Relaxed structures from a DFT study of interstitial O near the interface of Al2O3 on Si(001)

They can include metastable forms and reference structures, such as a clean host or a free molecule. Learned potentials proposed many of the starting structures, and made any amorphous part.

A periodic cell (Al54H4O94Si104), relaxed in r2SCAN:
256
Lattice="10.8885 0 0 0 10.8885 0 0.0498 0.3116 31.9149" pbc="T T T"
O 1.422 4.217 0.029
O 3.944 7.059 0.06
Si 8.342 2.538 0.525
Si 0.211 5.271 0.519
Si 5.032 5.909 0.503
Si 5.979 10.405 0.489
Si 7.712 8.738 0.623
Si 10.667 0.388 0.651
Si 2.537 3.166 0.69
Si 2.998 8.234 0.713
Si 6.84 1.312 1.836
Si 9.526 4.125 1.838
Si 1.35 6.937 1.81
Si 6.721 6.958 1.782
Si 1.411 1.489 1.913
Si 9.475 9.655 1.878
Si 4.066 4.331 1.985
Si 4.291 9.645 2
Si 5.47 2.809 3.139
Si 8.083 5.532 3.05
Si 2.81 0.116 3.231
Si 10.888 8.263 3.187
Si 8.185 0.099 3.335
Si 10.861 2.784 3.261
Si 2.673 5.649 3.325
Si 5.524 8.243 3.376
Si 9.403 6.879 4.425
Si 6.814 4.182 4.526
Si 4.128 1.51 4.598
Si 1.35 4.159 4.575
Si 1.404 9.633 4.574
Si 9.549 1.459 4.669
Si 4.09 6.946 4.693
Si 6.879 9.613 4.717
Si 10.65 5.396 5.735
Si 5.492 5.551 5.949
Si 0.073 0.112 5.968
Si 5.512 0.17 5.985
Si 8.146 2.832 5.952
Si 2.756 2.867 5.967
Si 8.263 8.243 6.006
Si 2.856 8.424 6.017
O 0.498 6.559 6.587
Si 1.415 1.491 7.338
Si 4.13 4.229 7.325
Si 9.488 4.153 7.32
Si 6.851 6.914 7.337
Si 9.638 9.637 7.348
Si 6.847 1.504 7.359
Si 4.186 9.745 7.378
Si 1.61 7.22 7.563
Si 8.261 0.139 8.682
Si 2.785 0.175 8.732
Si 0.042 2.867 8.679
Si 5.498 2.901 8.699
Si 2.845 5.61 8.74
Si 8.24 5.597 8.7
Si 5.52 8.318 8.703
Si 0.118 8.451 8.848
Si 1.412 4.249 10.031
Si 4.147 1.543 10.056
Si 9.589 1.516 10.092
Si 6.874 4.253 10.071
Si 4.186 6.968 10.115
Si 9.607 6.997 10.053
Si 6.899 9.678 10.054
Si 1.444 9.779 10.199
Si 5.546 0.192 11.374
Si 2.758 2.876 11.398
Si 8.194 2.87 11.444
Si 0.065 5.628 11.384
Si 8.244 8.328 11.449
Si 0.046 0.207 11.539
Si 5.579 5.631 11.472
Si 2.793 8.32 11.459
Si 4.183 4.199 12.706
Si 9.558 4.304 12.72
Si 4.216 9.71 12.701
Si 6.851 1.498 12.849
Si 1.401 6.949 12.799
Si 1.428 1.57 12.855
Si 6.939 6.985 12.881
Si 9.543 9.698 12.871
Si 2.843 5.538 14.024
Si 10.859 2.978 14.093
Si 5.556 8.438 14.125
Si 2.875 11.013 14.081
Si 5.466 2.875 14.178
Si 8.297 5.582 14.249
Si 10.896 8.29 14.186
Si 8.167 0.16 14.294
Si 4.166 6.992 15.278
Si 1.465 4.219 15.39
Si 1.454 9.692 15.384
Si 9.512 1.675 15.54
Si 4.117 1.49 15.579
Si 6.842 4.207 15.552
Si 9.616 6.955 15.705
Si 6.785 9.696 15.741
Si 0.476 0.624 16.426
Si 2.175 2.302 16.587
Si 2.687 8.158 16.635
Si 5.699 5.915 16.659
Si 0.536 5.826 16.779
Si 7.987 8.107 17.045
Si 5.599 0.438 17.11
Si 7.962 2.736 17.061
O 1.588 7.039 17.187
O 6.864 6.911 17.306
O 6.972 1.391 17.527
H 4.902 5.371 17.776
O 3.612 8.74 17.812
H 0.165 0.333 17.855
O 0.439 5.049 18.219
O 2.205 2.364 18.251
O 8.532 8.754 18.415
O 8.297 3.355 18.492
O 5.197 0.379 18.747
Al 1.616 0.854 19.291
Al 1.07 3.632 19.259
O 1.504 10.029 19.284
Al 7.028 0.888 19.422
Al 3.746 8.269 19.466
O 8.789 0.613 19.612
O 2.513 4.676 19.598
O 5.447 7.62 19.603
O 0.348 2.056 19.69
O 5.436 4.696 19.83
Al 1.175 6.052 19.764
O 7.933 5.619 19.869
Al 8.655 9.64 19.948
Al 6.27 6.159 20.036
O 2.263 7.477 20.013
O 10.704 7.21 20.105
Al 7.634 3.782 20.159
O 6.588 2.296 20.328
O 6.915 10.166 20.331
Al 4.441 0.204 20.431
Al 0.868 8.784 20.362
O 2.895 1.045 20.518
Al 9.837 1.604 20.637
Al 3.918 4.426 20.576
O 0.289 4.682 20.584
Al 9.134 6.635 20.713
O 4.294 9.396 20.717
O 10.181 9.631 20.814
Al 6.038 8.708 20.984
O 8.089 8.109 21.097
O 9.079 3.137 21.173
O 4.142 3.032 21.631
O 6.116 6.618 21.789
O 5.235 0.728 21.936
O 3.418 5.495 22.003
O 10.619 0.931 22.053
Al 2.817 1.908 22.064
Al 5.857 2.496 22.074
O 6.936 4.056 22.059
O 1.389 9.213 22.118
Al 10.445 4.432 22.151
O 9.094 5.691 22.242
O 1.527 3.115 22.374
Al 10.652 10.033 22.525
Al 4.662 6.463 22.756
O 6.229 9.133 22.75
O 7.377 1.665 22.915
Al 8.215 8.442 22.9
Al 6.679 10.927 22.919
Al 8.334 3.115 22.98
Al 2.182 4.643 22.973
O 0.729 5.603 23.06
Al 7.23 5.572 23.103
O 10.005 8.3 23.185
O 2.184 0.895 23.34
O 3.991 7.959 23.267
O 8.363 10.214 23.261
Al 2.437 8.764 23.414
Al 0.434 1.808 23.517
O 10.078 3.17 23.457
O 5.298 2.722 23.97
O 5.493 5.564 23.991
Al 10.909 6.985 23.951
O 7.662 7.143 23.966
O 7.952 4.341 24.313
Al 4.99 9.173 24.282
O 10.763 10.811 24.253
O 2.999 4.115 24.42
O 5.746 10.821 24.511
O 1.472 7.834 24.576
Al 4.757 4.197 24.708
O 3.213 9.758 24.722
Al 9.147 10.475 24.847
Al 2.152 0.438 25.092
Al 5.078 1.415 25.092
O 1.043 2.051 25.302
O 10.25 6.152 25.358
Al 8.87 5.056 25.595
O 3.452 1.571 25.711
Al 7.403 7.67 25.654
O 5.714 8.28 25.651
O 8.56 9.038 25.709
Al 2.316 3.159 25.853
O 8.57 0.601 26.194
Al 2.003 8.427 26.201
O 7.717 6.085 26.448
O 1.439 10.208 26.434
O 4.483 4.329 26.484
O 1.844 4.907 26.528
O 5.879 2.007 26.564
O 9.872 4.215 26.81
O 3.471 7.424 26.757
Al 0.28 5.73 26.91
Al 3.378 5.69 27.057
Al 7.358 1.359 27.176
O 0.802 7.505 27.18
Al 5.182 8.096 27.417
Al 8.232 9.741 27.373
Al 4.717 2.847 27.671
O 2.72 2.885 27.741
O 7.253 8.277 27.686
Al 0.409 10.847 27.737
Al 9.675 2.966 27.987
O 9.941 9.706 27.97
O 7.963 2.642 28.167
Al 7.612 6.575 28.174
O 7.051 10.878 28.218
O 10.616 1.506 28.325
O 5.653 6.531 28.263
O 4.676 9.413 28.375
O 9.438 6.866 28.524
Al 10.646 8.11 28.483
O 0.516 5.205 28.679
O 4.423 1.339 28.767
O 3.306 5.266 28.84
Al 2.694 1.524 28.947
O 5.595 3.761 28.943
Al 1.902 4.174 28.894
O 1.797 10.919 28.927
Al 5.447 10.741 29.115
O 7.953 5.211 29.299
Al 4.991 5.382 29.403
Al 7.275 3.621 29.518
Al 9.809 5.391 29.614
O 9.9 3.496 29.681
O 1.636 2.664 29.904
O 0.587 8.537 29.882
Al 10.835 2.047 30.172
Al 1.394 9.917 30.365
O 5.68 10.897 30.836
O 0.353 0.386 30.996
O 5.488 5.525 31.027
O 7.509 3.115 31.133
H 8.18 8.683 31.149
O 10.28 6.006 31.16
H 3.427 2.879 31.53
O 2.586 9.632 31.53
O 9.758 1.941 31.865

A periodic cell (Al54H4O94Si104), relaxed in r2SCAN:
256
Lattice="10.8885 0 0 0 10.8885 0 0.0498 0.3116 31.9149" pbc="T T T"
O 1.471 4.271 0.024
O 4.068 7.144 0.084
Si 8.417 2.601 0.525
Si 0.255 5.319 0.517
Si 5.127 5.962 0.511
Si 6.021 10.451 0.484
Si 7.753 8.786 0.639
Si 10.723 0.457 0.671
Si 2.581 3.215 0.683
Si 3.069 8.305 0.68
Si 6.934 1.35 1.793
Si 1.398 7.021 1.759
Si 6.82 7 1.84
Si 1.45 1.575 1.949
Si 9.592 4.182 1.876
Si 4.131 4.381 1.947
Si 9.506 9.724 1.887
Si 4.316 9.719 1.998
Si 5.622 2.896 3.036
Si 2.858 0.207 3.248
Si 8.236 5.62 3.154
Si 0.059 8.348 3.171
Si 0.028 2.866 3.33
Si 2.732 5.733 3.251
Si 8.214 0.158 3.355
Si 5.55 8.305 3.363
Si 4.296 1.62 4.462
Si 6.884 4.248 4.526
Si 1.403 4.335 4.574
Si 9.575 6.982 4.565
Si 1.417 9.711 4.575
Si 9.572 1.513 4.701
Si 4.111 6.999 4.663
Si 6.871 9.67 4.721
Si 3.011 3.094 5.73
Si 5.528 5.615 5.924
Si 5.46 0.197 5.983
Si 8.181 2.897 5.98
Si 0.024 5.617 5.976
Si 2.735 8.348 5.987
Si 8.211 8.267 6.012
Si 10.839 10.922 6.002
O 2.283 1.917 6.571
Si 9.551 4.237 7.343
Si 4.191 4.316 7.309
Si 6.838 6.931 7.344
Si 1.385 6.971 7.349
Si 6.833 1.524 7.357
Si 9.523 9.603 7.38
Si 4.071 9.71 7.354
Si 1.189 1.239 7.555
Si 8.187 0.129 8.711
Si 5.434 2.87 8.687
Si 2.756 5.582 8.678
Si 8.177 5.564 8.718
Si 0.016 8.287 8.738
Si 5.447 8.306 8.682
Si 10.842 2.836 8.75
Si 2.682 10.899 8.849
Si 4.068 1.489 10.04
Si 1.381 4.205 10.034
Si 9.508 1.47 10.14
Si 6.811 4.193 10.075
Si 4.106 6.923 10.077
Si 9.53 6.942 10.073
Si 6.822 9.649 10.057
Si 1.337 9.566 10.202
Si 5.475 0.159 11.378
Si 2.711 2.825 11.402
Si 0.017 5.578 11.387
Si 5.507 5.587 11.447
Si 8.121 2.825 11.477
Si 2.732 8.215 11.491
Si 8.176 8.296 11.452
Si 10.873 10.991 11.518
Si 4.13 4.152 12.706
Si 9.507 4.257 12.726
Si 4.145 9.659 12.694
Si 1.371 1.493 12.828
Si 1.343 6.871 12.836
Si 6.781 1.448 12.869
Si 6.87 6.94 12.869
Si 9.476 9.646 12.886
Si 2.794 5.471 14.046
Si 10.81 2.911 14.079
Si 5.497 8.397 14.121
Si 2.817 10.962 14.082
Si 5.406 2.835 14.188
Si 8.241 5.545 14.245
Si 10.84 8.241 14.198
Si 8.109 11.003 14.308
Si 4.117 6.946 15.278
Si 1.409 4.152 15.395
Si 1.397 9.648 15.393
Si 9.466 1.629 15.544
Si 4.064 1.441 15.581
Si 6.79 4.169 15.55
Si 9.561 6.909 15.715
Si 6.728 9.649 15.749
Si 0.419 0.574 16.45
Si 2.127 2.248 16.599
Si 2.643 8.115 16.634
Si 5.651 5.876 16.664
Si 0.491 5.779 16.78
Si 5.56 0.406 17.119
Si 7.923 2.709 17.056
Si 7.937 8.066 17.057
O 1.546 6.992 17.188
O 6.818 6.865 17.327
O 6.935 1.363 17.528
H 4.844 5.331 17.773
O 3.579 8.704 17.799
H 0.101 0.281 17.876
O 0.411 5.013 18.226
O 2.197 2.333 18.259
O 8.491 8.729 18.418
O 8.257 3.341 18.481
O 5.166 0.358 18.757
Al 1.607 0.841 19.307
Al 1.068 3.615 19.263
O 1.511 10.016 19.284
Al 7.007 0.877 19.425
Al 3.731 8.267 19.462
O 8.77 0.604 19.611
O 2.514 4.666 19.581
O 5.435 7.625 19.591
O 0.332 2.044 19.685
O 5.441 4.694 19.829
Al 1.169 6.041 19.754
O 7.929 5.618 19.863
Al 8.639 9.63 19.946
Al 6.267 6.167 20.015
O 2.253 7.466 20.012
O 10.697 7.199 20.095
Al 7.611 3.781 20.152
O 6.571 2.288 20.33
O 6.898 10.158 20.336
Al 0.862 8.773 20.359
Al 4.425 11.08 20.444
O 2.882 1.038 20.533
Al 9.819 1.602 20.633
Al 3.917 4.424 20.568
O 0.305 4.67 20.596
Al 9.126 6.633 20.707
O 4.277 9.384 20.727
O 10.176 9.627 20.802
Al 6.023 8.695 20.992
O 8.089 8.109 21.098
O 9.064 3.137 21.163
O 4.138 3.034 21.628
O 6.107 6.636 21.772
O 5.221 0.727 21.944
O 10.617 0.933 22.042
O 3.416 5.496 21.995
Al 2.821 1.907 22.074
Al 5.85 2.498 22.075
O 6.928 4.061 22.059
O 1.386 9.214 22.112
Al 10.444 4.439 22.156
O 9.091 5.692 22.237
O 1.533 3.111 22.39
Al 10.65 10.038 22.516
Al 4.658 6.469 22.746
O 6.225 9.137 22.754
O 7.371 1.67 22.913
Al 8.219 8.448 22.897
Al 6.675 10.93 22.916
Al 8.329 3.12 22.974
Al 2.184 4.646 22.973
O 0.73 5.606 23.064
Al 7.232 5.579 23.1
O 10.008 8.308 23.18
O 2.185 0.887 23.342
O 3.991 7.963 23.268
O 8.363 10.221 23.252
O 10.074 3.168 23.449
Al 2.441 8.777 23.409
Al 0.432 1.805 23.516
Al 10.919 6.998 23.95
O 5.3 2.733 23.969
O 5.498 5.574 23.978
O 7.666 7.15 23.961
O 10.758 10.828 24.243
O 7.96 4.352 24.312
Al 4.994 9.178 24.283
O 3.007 4.134 24.425
O 5.75 10.829 24.514
O 1.478 7.849 24.574
Al 4.766 4.211 24.707
O 3.219 9.76 24.729
Al 9.145 10.494 24.838
Al 2.165 0.451 25.095
Al 5.091 1.427 25.096
O 1.053 2.063 25.301
O 10.262 6.17 25.359
Al 8.883 5.07 25.592
Al 7.414 7.685 25.649
O 5.725 8.29 25.649
O 3.462 1.583 25.707
O 8.566 9.056 25.701
Al 2.326 3.172 25.853
O 8.577 0.623 26.186
Al 2.019 8.451 26.193
O 7.734 6.105 26.446
O 1.447 10.23 26.429
O 4.51 4.356 26.484
O 1.863 4.927 26.542
O 5.894 2.031 26.563
O 9.89 4.235 26.808
O 3.485 7.448 26.757
Al 0.297 5.759 26.911
Al 3.405 5.714 27.058
Al 7.373 1.384 27.176
O 0.817 7.535 27.179
Al 5.198 8.12 27.416
Al 8.244 9.762 27.366
O 2.747 2.909 27.732
Al 4.742 2.878 27.676
O 7.267 8.3 27.683
Al 0.42 10.876 27.731
Al 9.69 2.991 27.989
O 9.954 9.734 27.962
O 7.978 2.663 28.173
Al 7.632 6.602 28.17
O 7.068 10.9 28.213
O 10.63 1.532 28.33
O 5.67 6.554 28.255
O 4.694 9.44 28.371
O 9.455 6.901 28.528
Al 10.665 8.143 28.484
O 0.536 5.245 28.679
O 4.446 1.367 28.77
O 3.333 5.292 28.843
Al 2.717 1.554 28.942
Al 1.922 4.208 28.875
O 1.811 10.955 28.915
O 5.616 3.789 28.956
Al 5.467 10.765 29.113
O 7.978 5.238 29.288
Al 5.018 5.415 29.41
Al 7.3 3.652 29.523
Al 9.83 5.422 29.612
O 9.928 3.53 29.673
O 1.664 2.704 29.893
O 0.595 8.585 29.888
Al 10.87 2.087 30.173
Al 1.428 9.956 30.358
O 5.724 10.931 30.83
O 0.415 0.432 31.023
O 5.556 5.59 31.02
O 7.566 3.184 31.145
O 10.298 6.025 31.166
H 8.226 8.717 31.171
H 3.444 2.894 31.522
O 2.681 9.668 31.455
O 9.837 2.016 31.86

A periodic cell (Al54H4O94Si104), relaxed in HSE06:
256
Lattice="10.8885 0 0 0 10.8885 0 0.0498 0.3116 31.9149" pbc="T T T"
O 1.438 4.181 0.059
O 4.046 7.067 0.102
Si 8.398 2.564 0.538
Si 0.244 5.251 0.524
Si 5.116 5.9 0.527
Si 6.026 10.402 0.491
Si 10.715 0.438 0.67
Si 2.564 3.148 0.708
Si 3.05 8.22 0.707
Si 7.75 8.741 0.656
Si 6.91 1.309 1.818
Si 1.398 6.905 1.782
Si 6.81 6.953 1.85
Si 9.57 4.147 1.888
Si 9.511 9.688 1.879
Si 1.438 1.526 1.979
Si 4.116 4.314 1.973
Si 4.327 9.648 1.981
Si 5.571 2.823 3.103
Si 0.04 8.251 3.119
Si 2.866 0.121 3.215
Si 8.211 5.574 3.176
Si 0.016 2.839 3.332
Si 2.713 5.627 3.312
Si 8.236 0.133 3.353
Si 5.552 8.253 3.375
Si 4.238 1.507 4.525
Si 1.451 9.568 4.463
Si 6.874 4.187 4.551
Si 9.575 6.94 4.565
Si 9.6 1.485 4.707
Si 1.392 4.216 4.66
Si 4.119 6.926 4.667
Si 6.907 9.629 4.697
Si 0.119 10.881 5.847
Si 2.879 2.839 5.873
Si 5.522 0.148 5.975
Si 8.215 2.885 6.009
Si 5.499 5.54 5.952
Si 0.025 5.599 5.994
Si 2.762 8.304 5.969
Si 8.264 8.282 6.018
Si 1.629 1.269 7.08
Si 4.123 4.216 7.324
Si 1.392 6.972 7.345
Si 6.809 6.961 7.327
Si 4.143 9.659 7.316
Si 9.624 9.682 7.337
Si 6.847 1.527 7.361
Si 9.442 4.371 7.381
O 0.542 2.182 7.847
Si 2.814 0.089 8.698
Si 8.245 0.176 8.697
Si 5.472 2.894 8.703
Si 2.757 5.594 8.683
Si 0.049 8.335 8.715
Si 5.475 8.321 8.691
Si 8.119 5.682 8.752
Si 10.662 3.113 8.915
Si 4.098 1.535 10.032
Si 6.856 9.701 10.036
Si 1.371 4.325 10.113
Si 6.803 4.261 10.089
Si 4.106 6.963 10.065
Si 9.54 7.028 10.071
Si 1.373 9.707 10.087
Si 9.461 1.556 10.194
Si 5.499 0.209 11.367
Si 2.711 2.87 11.39
Si 10.894 5.69 11.429
Si 2.73 8.323 11.424
Si 10.895 0.179 11.482
Si 8.084 2.902 11.518
Si 5.494 5.643 11.456
Si 8.187 8.362 11.454
Si 4.125 4.2 12.703
Si 9.506 4.325 12.734
Si 4.162 9.711 12.671
Si 1.381 1.545 12.824
Si 1.355 6.991 12.822
Si 6.763 1.51 12.883
Si 6.88 6.992 12.861
Si 9.502 9.718 12.863
Si 2.79 5.547 14.017
Si 10.816 2.968 14.066
Si 5.505 8.447 14.104
Si 2.837 11.015 14.067
Si 5.398 2.896 14.198
Si 8.245 5.603 14.248
Si 10.85 8.321 14.197
Si 8.124 0.177 14.284
Si 4.13 6.994 15.263
Si 1.414 4.216 15.372
Si 1.422 9.707 15.384
Si 9.472 1.684 15.525
Si 4.07 1.493 15.576
Si 6.799 4.221 15.551
Si 9.575 6.968 15.701
Si 6.748 9.704 15.718
Si 0.438 0.637 16.416
Si 2.129 2.308 16.574
Si 2.655 8.158 16.622
Si 5.666 5.933 16.657
Si 0.499 5.828 16.77
Si 7.932 2.749 17.048
Si 7.952 8.124 17.034
Si 5.583 0.452 17.095
O 1.55 7.043 17.151
O 6.828 6.936 17.291
O 6.954 1.399 17.509
H 0.128 0.344 17.843
H 4.877 5.396 17.781
O 3.582 8.72 17.804
O 2.17 2.374 18.236
O 0.436 5.059 18.216
O 8.499 8.777 18.398
O 8.27 3.359 18.477
O 5.195 0.384 18.731
Al 1.604 0.865 19.291
Al 1.06 3.637 19.257
O 1.478 10.045 19.287
Al 7.02 0.896 19.41
Al 3.726 8.272 19.461
O 8.777 0.615 19.609
O 2.498 4.678 19.611
O 5.422 7.615 19.625
O 0.339 2.062 19.693
O 5.415 4.705 19.831
Al 1.157 6.054 19.761
O 7.917 5.619 19.867
Al 8.639 9.643 19.94
O 2.239 7.484 20.003
Al 6.257 6.159 20.053
O 10.687 7.21 20.101
Al 7.624 3.782 20.151
O 6.575 2.3 20.318
O 6.903 10.176 20.325
Al 4.442 0.218 20.413
Al 0.85 8.789 20.356
O 2.898 1.061 20.499
Al 9.826 1.605 20.634
Al 3.906 4.43 20.585
O 0.276 4.681 20.581
Al 9.118 6.636 20.708
O 4.282 9.413 20.694
O 10.162 9.628 20.813
Al 6.019 8.726 20.973
O 8.075 8.111 21.087
O 9.064 3.135 21.161
O 4.138 3.036 21.635
O 6.118 6.608 21.8
O 5.226 0.735 21.925
O 10.61 0.929 22.044
O 3.416 5.495 22.016
Al 2.821 1.902 22.058
Al 5.855 2.499 22.068
O 6.932 4.055 22.057
Al 10.438 4.442 22.149
O 1.375 9.205 22.114
O 9.088 5.694 22.234
O 1.538 3.111 22.385
Al 10.643 10.034 22.52
O 6.217 9.138 22.737
Al 4.664 6.463 22.761
O 7.369 1.668 22.905
Al 8.209 8.442 22.89
Al 6.67 10.93 22.905
Al 8.33 3.118 22.964
Al 2.18 4.64 22.981
O 0.727 5.601 23.056
Al 7.229 5.574 23.101
O 9.998 8.3 23.185
O 2.175 0.88 23.32
O 3.989 7.963 23.258
O 8.352 10.213 23.252
O 10.076 3.167 23.434
Al 2.432 8.763 23.404
Al 0.437 1.806 23.502
Al 10.911 6.988 23.947
O 5.3 2.729 23.969
O 5.495 5.565 23.994
O 7.659 7.147 23.959
O 10.753 10.815 24.242
O 7.968 4.348 24.304
Al 4.986 9.174 24.275
O 2.997 4.139 24.441
O 5.737 10.822 24.494
O 1.475 7.832 24.57
Al 4.761 4.2 24.708
O 3.206 9.748 24.716
Al 9.141 10.472 24.835
Al 2.149 0.434 25.075
Al 5.088 1.417 25.085
O 1.056 2.05 25.284
O 10.276 6.143 25.357
Al 8.887 5.057 25.588
Al 7.407 7.675 25.648
O 5.718 8.288 25.645
O 3.456 1.56 25.674
O 8.564 9.036 25.694
Al 2.343 3.135 25.845
O 8.556 0.588 26.187
Al 2.015 8.432 26.19
O 7.74 6.094 26.438
O 1.451 10.213 26.432
O 4.518 4.336 26.483
O 5.885 2 26.564
O 1.869 4.878 26.601
O 9.884 4.214 26.807
O 3.483 7.426 26.753
Al 0.293 5.737 26.917
Al 3.423 5.694 27.063
Al 7.364 1.357 27.181
O 0.815 7.512 27.175
Al 5.203 8.104 27.417
Al 8.242 9.749 27.352
O 2.78 2.865 27.712
Al 4.751 2.857 27.683
O 7.265 8.279 27.665
Al 0.428 10.849 27.745
O 9.951 9.716 27.942
Al 9.688 2.967 27.987
O 7.978 2.636 28.17
Al 7.635 6.581 28.162
O 7.068 10.875 28.218
O 10.636 1.511 28.325
O 5.673 6.535 28.259
O 4.705 9.414 28.382
O 9.451 6.883 28.53
Al 10.655 8.128 28.47
O 0.525 5.226 28.678
O 4.455 1.344 28.785
Al 1.924 4.191 28.794
O 3.345 5.262 28.836
Al 2.727 1.537 28.941
O 1.821 10.938 28.928
O 5.63 3.768 28.954
Al 5.474 10.739 29.124
O 7.981 5.217 29.281
Al 5.026 5.389 29.413
Al 7.313 3.629 29.528
Al 9.831 5.4 29.612
O 9.92 3.503 29.669
O 1.667 2.704 29.85
O 0.573 8.598 29.864
Al 10.884 2.078 30.165
Al 1.424 9.939 30.369
O 5.733 10.892 30.84
O 0.434 0.438 31.029
O 5.545 5.543 31.031
O 7.566 3.16 31.151
O 10.306 5.98 31.169
H 8.23 8.667 31.195
H 3.407 2.814 31.542
O 2.624 9.584 31.503
O 9.822 1.988 31.872
